{"formula": "Cs2Hg2I4Br2·H2O", "sg": "Pc, #7", "xc": "HSE06", "computed smallest valence-to-conduction band separation at the same k-point [eV]": 2.85, "computed energy gap including spin-orbit interaction [eV]": 2.62, "computed smallest same-k valence-to-conduction gap with SOC [eV]": 2.62}
{"formula": "CsBaAu3H6", "sg": "R3, #146", "xc": "r²SCAN + spin-orbit coupling", "r2SCAN Eg w/ SOC [eV]": 2.74}